Simulation summary

Q: What does r2SCAN give for solute Ag atoms in Mo$_{3}$Al in Pm-3n, #223 (chemical potentials bounded by the elemental phases or spontaneous vacancy formation, competing compounds not considered) (remark: this method missed its lab check; this route is in doubt)?
A: The Q (V_Mo mechanism, equilibrium, Mo-rich, from the most stable site) is 6.66 eV and the activation energy for Mo-vacancy-mediated diffusion at equilibrium under Al-rich conditions, referenced to the most stable site is 5.38 eV.

Task: estimate the binary-encounter-Bethe (BEB) theory on G0W0 levels//ωB97X-D3(BJ) result for gaseous ReCl5 (name: rhenium pentachloride) (remark: not checked against measurements).
Answer: total electron ionization cross section at 70 eV 22.2 Å², total electron ionization cross section at 100 eV 21.3 Å², total electron ionization cross section at 200 eV 16.5 Å², total electron ionization cross section at 500 eV 9.47 Å² and total electron ionization cross section at 1000 eV 5.69 Å²

Task: estimate the r2SCAN result for an ordered alloy formed by replacing 1 out of every 8 N atoms with C in AlN in P6$_{3}$mc, #186 (wurtzite-type Al$_{8}$N$_{7}$C, charge-neutral Cm cell, uniaxial tensile stress along [0001]) (remark: the structure may change to another form before the highest stress; the cell distorts with no load, and only one orientation of that was followed).
Answer: elastic strain energy per atom under a tensile strain of 5.9% 26.7 meV/atom, elastic strain energy per atom under a tensile strain of 8.4% 58.7 meV/atom, elastic strain energy per atom under a tensile strain of 10.9% 103.4 meV/atom, elastic strain energy per atom under a tensile strain of 13.4% 158.5 meV/atom and elastic strain energy per atom under a tensile strain of 15.9% 220.6 meV/atom

Task: estimate the HSE06 result for a Zn atom (bonded to 4 O at 1.90 to 2.12 Å; 4.5 Å from the defect's centre; 3.6 Å into the amorphous In3GaZn2O8 from the interface) at an O vacancy (charge 0; 1.1 Å into the amorphous In3GaZn2O8 from the interface) in a stack of amorphous Al2O3 on amorphous In3GaZn2O8 (remark: one small model of the interface; includes a wider rearrangement of the stack; atoms move off their sites).
Answer: net charge on Zn from ground-state IAO population analysis 1.51 e